At the HISS level, an O vacancy with added N near the interface of amorphous Al2O3 on amorphous InGaZnO4 (0.2 Å into the amorphous InGaZnO4 from interface 1) (remark: one site in one model; shallow levels aren't counted; includes a wider rearrangement of the stack) shows a thermodynamically stable charge state with E$_F$ at the valence band maximum of amorphous InGaZnO$_4$ of 4 e and a most stable charge state when E$_F$ lies at the CBM of a-InGaZnO$_4$ of -1 e.
At the r2SCAN level, V_O near the a-SiO$_2$/a-InGaZnO$_4$ interface, model 2 (2-coordinated site (all Si) in amorphous SiO$_2$, 4.4 Å away from interface 1) (remark: one site in one model; shallow levels aren't counted; a nearby site is lower; a lower state of another sort isn't counted) shows a thermodynamically stable charge state with E$_F$ at the valence band maximum of amorphous InGaZnO$_4$ of 2 e and a most stable charge state when E$_F$ lies at the CBM of a-InGaZnO$_4$ of 0.00 e.